With an optimally tuned hybrid (PBE-based), we obtain for farringtonite Mg3(PO4)2 (P21/c) a calculated optimally tuned hybrid-functional separation between the lowest direct gap and the fundamental gap of 0.03 eV, a SR exact-exchange weight from optimal tuning of 37.9 % and a ⟨r²⟩ − ⟨r⟩² of the Wannier function used for tuning of 1.48 Å².
Calculations on scheelite-type AgReO$_4$ with an optimally tuned hybrid (PBE-based, with a spin-orbit correction) yield a calculated optimally tuned hybrid-functional separation between the lowest direct gap and the fundamental gap of 0.16 eV.
Calculations on Sm2HgO4 (C2/m) with an optimally tuned hybrid (PBE-based) (remark: 4f levels left out) yield a calculated optimally tuned hybrid-functional separation between the lowest direct gap and the fundamental gap of 0.08 eV, a SR exact-exchange weight from optimal tuning of 21.6 % and a ⟨r²⟩ − ⟨r⟩² of the Wannier function used for tuning of 1.62 Å².
With an optimally tuned hybrid (PBE-based, with a spin-orbit correction), we obtain for GeNb2O6 (C2/c) a calculated optimally tuned hybrid-functional separation between the lowest direct gap and the fundamental gap of 0.07 eV.
With an optimally tuned hybrid (PBE-based, with a spin-orbit correction), we obtain for CdZnSi2As4 (I-4) a calculated optimally tuned hybrid-functional separation between the lowest direct gap and the fundamental gap of 0.00 eV.
With an optimally tuned hybrid (PBE-based, with a spin-orbit correction), we obtain for AgMg$_2$GaTe$_4$ (I$\bar{4}$2m) a calculated optimally tuned hybrid-functional separation between the lowest direct gap and the fundamental gap of 0.00 eV.
Calculations on Ga$_4$AsP$_3$ (P$\bar{4}$3m) with an optimally tuned hybrid (PBE-based, with a spin-orbit correction) yield a calculated optimally tuned hybrid-functional separation between the lowest direct gap and the fundamental gap of 0.00 eV.
With an optimally tuned hybrid (PBE-based, with a spin-orbit correction), we obtain for GaAlSb$_2$ (P$\bar{4}$m2) a calculated optimally tuned hybrid-functional separation between the lowest direct gap and the fundamental gap of 0.16 eV.
With an optimally tuned hybrid (PBE-based, with a spin-orbit correction), we obtain for melilite-type La$_2$Be$_2$GeO$_7$ a calculated optimally tuned hybrid-functional separation between the lowest direct gap and the fundamental gap of 0.00 eV.
Calculations on Cu2ZnSiSe2S2 (C2) with an optimally tuned hybrid (PBE-based, with a spin-orbit correction) yield a calculated optimally tuned hybrid-functional separation between the lowest direct gap and the fundamental gap of 0.00 eV.
Calculations on Ge$_2$SeS (P2$_1$/m) with an optimally tuned hybrid (PBE-based, with a spin-orbit correction) yield a calculated optimally tuned hybrid-functional separation between the lowest direct gap and the fundamental gap of 0.03 eV.
With an optimally tuned hybrid (PBE-based, with a spin-orbit correction), we obtain for LiCuIn$_2$Te$_4$ (I$\bar{4}$) a calculated optimally tuned hybrid-functional separation between the lowest direct gap and the fundamental gap of 0.00 eV.